| crystal | symmetry | system | functional | remark | defect formation energy [eV] |
|---|---|---|---|---|---|
| ZrTiMoPd | F-43m, cubic | neutral Ti vacancy defect, 32-atom supercell, referenced to the pure elements | HSE06 | doubtful: it includes the strain energy of another functional's geometry | 3.92 |
| WMo2VTe8 | P3m1 | neutral Te vacancy (site 6 of 8), 36-atom cell, from the pure elements | rVV10 | - | 0.77 |
| Ag5InF8 | I-4, tetragonal | neutral Ag vacancy defect (4-fold site), 28-atom supercell, referenced to the pure elements | PBEsol | - | 0.58 |
| MgZn2S3 | I-4m2, tetragonal | neutral Zn antisite on the Mg site, 30-atom supercell, referenced to the pure elements | PET-MAD-S 1.6 (machine-learned potential) | - | 1.29 |
| Zr5C2N3 | I4/mmm, tetragonal | neutral N vacancy defect (site 2 of 2), 50-atom supercell, referenced to the pure elements | r²SCAN | doubtful | 3.53 |
| HfTi2SiO8 | Imm2, orthorhombic | neutral Ti vacancy defect (site 2 of 2), 48-atom supercell, referenced to the pure elements | LDA | doubtful: it includes the strain energy of another functional's geometry | 14.60 |
| Ti3Co | Cmcm, orthorhombic | neutral O at an interstitial site, supercell size: 24 atoms, chemical potential limit: Co-rich | GAM | doubtful: it includes the strain energy of another functional's geometry | -1.88 |
| TiV2Cr | P4/mmm, tetragonal | neutral vanadium antisite on the Cr site, 32-atom supercell, referenced to the pure elements | SOGGA11 | doubtful: it includes the strain energy of another functional's geometry | 0.32 |
| HfIr4Al3 | P4/mmm, tetragonal | neutral Al antisite on the Hf site, 32-atom supercell, referenced to the pure elements | PBEsol | - | 0.47 |
| Mo3VS6Se2 | P3m1, trigonal | neutral S vacancy defect (site 3 of 6), 36-atom supercell, referenced to the pure elements | vdW-DF2 | doubtful: it includes the strain energy of another functional's geometry | 2.40 |
| Ba2Pt6AlP | R-3m, rhombohedral | neutral Al antisite on the Pt site, 30-atom supercell, referenced to the pure elements | HSE06 | doubtful: it includes the strain energy of another functional's geometry | 0.41 |
| PtBiSb | P213 | neutral Bi-on-Pt antisite, 24-atom cell, from the pure elements | r2SCAN+D3(BJ)-ATM+SOC | doubtful: it includes the strain energy of another functional's geometry | 2.80 |
| W2SeTe3 | P-3m1 | neutral Te interstitial, 48-atom cell, from the pure elements | r2SCAN+rVV10 | doubtful: the cells may differ in a second way, such as a distortion that only some of them made, so their differences needn't come from the stated change | 2.49 |
| Pd7InBi2Te2 | I4/mmm, tetragonal | neutral In antisite on the Te site, 24-atom supercell, referenced to the pure elements | HSE06 | doubtful: it includes the strain energy of another functional's geometry | -0.18 |
| TaFe2Al | P4/mmm | neutral Fe vacancy, 32-atom cell, from the pure elements | r2SCAN+rVV10 | - | 1.40 |
| PtTeSe4 | - | neutral Se vacancy defect (next to 2 Pt and 1 Te) in a sheet, 36-atom supercell, referenced to the pure elements | SevenNet-0 (machine-learned potential) | - | -0.08 |